DFT results

scalar-relativistic ωB97M-V run on isolated neutral Zn–Cd atom pair, lowest potential curve found, separated-atom asymptote set to zero (remark: not checked against measurements) finished: interatomic potential at 2.4 Å = 0.683 eV, interatomic potential at 2.6 Å = 0.321 eV, interatomic potential at 2.8 Å = 0.137 eV, interatomic potential at 3 Å = 0.042 eV
scalar-relativistic Hartree-Fock run on isolated neutral F–Os atom pair, lowest potential curve found, separated-atom asymptote set to zero (remark: not checked against measurements) finished: interatomic potential at 0.5 Å = 1003.3 eV, interatomic potential at 0.6 Å = 541.8 eV, interatomic potential at 0.7 Å = 299.6 eV